Simulation summary

Within r²SCAN on HSE06 geometries, a lanthanum-for-hafnium substitution in hafnium dioxide (HfO2) (space group #29) (charge +2, spin 3/2, about C1 symmetry, nucleus: La with 8 O at 2.28 to 2.95 Å, part of the defect, 4.67 Å from the atom with the most spin) (remark: a lower, rearranged state exists; the ground state is unsure; the defect's images may have set the spin's place; the electron may be partly the host's own; the isotropic part lacks core polarization) is found to have a ¹³⁹La isotropic hyperfine coupling constant of 51.9 MHz and a ¹³⁹La dipolar hyperfine term A_dip (A∥ = A_iso + 2A_dip) of 14.4 MHz.